{"compound": "Hf2SiRuN4", "space_group": "Pmmm, No. 47", "method": "PET-OMat-S (machine-learned potential)", "lowest optical phonon at the zone centre (negative if imaginary) [cm⁻¹]": -294.8}
{"compound": "diopside (MgCaSi2O6)", "space_group": "C2/c, No. 15", "method": "PBEsol", "lowest optical phonon at the zone centre (negative if imaginary) [cm⁻¹]": 109.7, "mean electronic relative permittivity": 3.058, "long-wavelength refractive index (mean over directions)": 1.749, "measured": "refractive index 1.67 (diopside, at 589 nm, single listed index)"}
{"compound": "ZrSi3CGe3", "space_group": "R3m", "method": "GFN1-xTB (tight binding)", "remark": "doubtful: it relaxed to a cell whose proportions differ from the given one's by over 8%", "lowest optical phonon at the zone centre (negative if imaginary) [cm⁻¹]": 32.86}
{"compound": "HgZnSeTe", "space_group": "P3m1", "method": "Stillinger-Weber (force field)", "lowest optical phonon at the zone centre (negative if imaginary) [cm⁻¹]": 57.66}